With HISS, we obtain for Pt on Si's site in beta-Si3N4 [P63/m] (net spin 1 μB at charge +1 and 0 μB at charge 0) (remark: such values missed their lab check) a FWHM at 0 K of the luminescence from electron capture by a centre of charge +1 of 0.51 eV. With DFT (r2SCAN), we obtain for a vacancy on the O sublattice neighboring Hf-site Nb in baddeleyite-type hafnium oxide (on the O site with 3 Hf neighbours at a mean 2.08 Å, net spin 0 μB at charge +3 and 1 μB at charge +2) (remark: the pair isn't bound at some charges; the host also self-traps holes; such values missed their lab check) an emission bandwidth at 0 K for hole capture by a center of charge +2 of 0.51 eV.